DFT results

La3TlC (space group Pm-3m), V_{La}^{0}, 35-atom supercell, referenced to the pure elements / hybrid DFT (HSE06) (remark: doubtful: it includes the strain energy of another functional's geometry) / formation enthalpy: 2.42 eV
SrAgVTe3 (space group P2_1/m), (010) surface plane, film 8.4 angstroms in thickness / PBEsol+DMFT / maximum PM-phase persistent d-shell moment: 2.811 μB / largest instantaneous d-shell moment m_inst: 3.051 μB
TaCo4Ag (space group F-43m), V_{Ag}^{0}, 24-atom supercell, referenced to the pure elements / hybrid DFT (HSE06) (remark: doubtful: it includes the strain energy of another functional's geometry) / formation enthalpy: 1.53 eV
Ga2SiTe (space group I-42d) / DFT (r2SCAN) / computed band gap Eg: 1.10 eV
Pt3Ag5 (space group P4/mmm), (110) surface, 7.9 Å film / DFT (r2SCAN) / electron work function: 4.60 eV
PtCu5 (space group P4/mmm) / DFT (r2SCAN) / lattice parameter along the a axis: 2.744 Å / unit-cell edge length c: 9.679 Å / ρ: 11.69 g/cm³ / mean distance to the closest neighbouring atom: 2.501 Å / average distance between Pt and its 12 nearest neighbours: 2.661 Å
CaBe2Ge2-type SrPd2Sb2 / DFT (r2SCAN) / computed band gap Eg: 0.00 eV [lab value: band gap 0 eV (CaBe2Ge2 type, a metal, no gap)]
FeGe2 (space group I4/mcm), Os substituting for Fe, 1 in 8 / DFT (r2SCAN) / density of states within about 0.4 eV of the Fermi energy: 0.401 states/eV per atom / spin polarization near the Fermi level: -8.13 % / cell spin magnetic moment: 12.57 μB / largest single-site spin moment (m_max): 2.185 μB
MoIr5Al4 (space group P4/mmm), Al_{Mo}^{0}, simulation box of 40 atoms / HSE03 / density of states within about 0.4 eV of the Fermi energy: 0.208 states/eV per atom
ZrCoGe (space group Pnma), (010) surface plane, film 7.8 angstroms in thickness / HSEsol / electron work function: 4.33 eV
TiVMoCo (space group P4mm), (110) surface plane, film 6.4 angstroms in thickness / DFT (LDA) (remark: doubtful: it includes the strain energy of another functional's geometry) / surface formation energy: 2.76 J/m2
MgZrRhIn (space group F-43m) / LDA+SOC / lowest optical phonon frequency at Γ (imaginary shown as negative): 149.4 cm⁻¹
MnFeAl2 (space group Fm-3m), (110) surface, 4.1 Å film / rev-vdW-DF2+SOC / electron work function: 4.66 eV
Cs2MgBr3Cl (space group Immm) / MACE-MPA-0+D3(BJ) (machine-learned potential) / transverse acoustic velocity vT in polycrystalline form: 1.485 km/s / θD^el: 151.2 K
Lu4Ru7Ge6 (space group Im-3m), Ru_{Lu}^{0}, simulation box of 34 atoms / DFT (PBEsol) / density of states within about 0.4 eV of the Fermi energy: 0.747 states/eV per atom
bilayer manganite Sr2LaMn2O7, V_{O}^{0} (site 1 of 3), 48-atom supercell, referenced to the pure elements / r²SCAN+rVV10 (remark: doubtful) / formation enthalpy: 3.98 eV